First-principles data

crystal	symmetry	system	method	remark	result	experiment
ordered Cs0.5K0.5HS	Pm, No. 6	+1% biaxial strain in the (100) plane	PET-OMat-S (machine-learned potential)	-	atomic volume 29.3 Å³ per atom	-
NaGeAs	P63mc, No. 186	-	GGA-PBEsol	doubtful: the gap is so narrow that the bands may be inverted	directional harmonic mean hole mass ⟨1/mh*⟩⁻¹ 0.358 m0	-
chalcopyrite AgAlS2	I-42d, No. 122	+2% uniaxial strain along [001], other dimensions held	r2SCAN meta-GGA	-	minimum optical phonon frequency ω_min at the Γ point (imaginary modes negative) 40.14 1/cm; average electronic part of the relative permittivity 5.228; mean long-wavelength refractive index 2.287; linear birefringence (e-ray index minus o-ray index) -0.061	unstrained AgAlS2 (chalcopyrite, I-42d): refractive index = 2.3
ordered Mg0.2Cd0.4Zn0.4S	R3m, No. 160	-	r2SCAN meta-GGA	without LO-TO splitting	highest Γ-point phonon frequency 390 1/cm	-
PbLaNaSeTe2	Cmcm, No. 63	-	HSE06 hybrid DFT	-	crystallographic density Dx 6.184 g/cm3; average nearest-neighbor distance ⟨dNN⟩ 2.947 Å; lattice parameter a 4.654 Å; unit cell dimension b 14.52 Å; c lattice constant 11.18 Å; ⟨d⟩ from the Na site to its 4 NNs 2.853 Å	-
CsMg2Cd2Bi3	P4mm, No. 99	-	M05-2X	-	calculated minimum direct band gap 2.832 eV	-
MnIr3	P4/mmm, No. 123	+2.25% biaxial strain in the (110) plane	GGA-PBEsol	not the ground state	electronic DOS in a window of about ±0.4 eV centered on the Fermi energy 1.037 states/eV per atom; maximum zone-centre vibrational frequency of the computational cell 235.2 1/cm; maximum spin magnetic moment on a single atom 2.579 μ_B; strain energy 28.02 meV atom⁻¹; direction-averaged in-plane stress σip (positive for tension) 14.02 GPa	-
Ag2HfSe3	Imm2, No. 44	-	MS-B86bl	doubtful	CBM effective mass 0.67 m0	-